r2SCAN predicts that PtNi3Si4 (space group Pm) has an electronic density of states near the Fermi level (within about 0.2 eV) of 0.259 states/eV per atom.

PET-OMat-S (machine-learned potential) gives Sc4InN5 (space group Immm) (+1.6% biaxial strain in the (010) plane) an E(ε) − E(0) of 6.561 meV per atom and an average in-plane stress (tensile positive) of 5.347 GPa.

PET-MAD-S 1.6 (machine-learned potential) predicts that BaCu (space group P6_3/mmc) has an average volume per atom of 34.8 Å³/atom.

LDA gives ZnBiAlS4 (space group I-4) a ΔHf of -0.70 eV/atom.